DFT results

With r2SCAN on r2SCAN+rVV10 geometries, we obtain for a surface Ir atom (bonded to 9 Ir, and to C of the adsorbate; 0.1 Å above the adsorbate-free surface's top heavy atom) beside the adsorbed product of the step SiMe3* → SiMe2* + Me* (earlier: SiMe3(NMe2) dissociates at its bond to NMe2) on bare Ir(111) (coverage 0.98 per nm²) (remark: the product may have lower forms) an initial-state Bader charge of Ir (no core hole) of 0.07 e and a Bader atomic charge q(Ir) in the core-hole final state, hole charge counted of -0.11 e.